Computed values

With PET-OMAD-S (machine-learned potential), we obtain for SnCuLiTe3 (P21/m) a formation energy from the elements of -0.31 eV per atom.
Calculations on Ti3TaC3 (Cmcm) with DFT-r2SCAN yield a formation energy from the elements of -0.90 eV per atom.
With r2SCAN+rVV10, we obtain for Hf2TiS6 (P-31m) a formation energy from the elements of -1.77 eV per atom.
With AM05, we obtain for BaYLiTe3 (P21/m) (remark: doubtful: it includes the strain energy of another functional's geometry) a formation energy from the elements of -1.45 eV per atom.
Calculations on BaCa3O4 (Cmmm) with r2SCAN+rVV10 (remark: doubtful: it includes the strain energy of another functional's geometry) yield a formation energy from the elements of -3.09 eV per atom.
With MS2, we obtain for IrTiSi (P-62m) (remark: doubtful: it includes the strain energy of another functional's geometry) a formation energy from the elements of -0.90 eV per atom.
Calculations on Sn2TiS6 (R-3) with DFT (LDA) (remark: doubtful: it includes the strain energy of another functional's geometry) yield a formation energy from the elements of -0.87 eV per atom.
With PET-OMat-S (machine-learned potential), we obtain for Cu4Pt5Rh (P4/mmm) a formation energy from the elements of -0.11 eV per atom.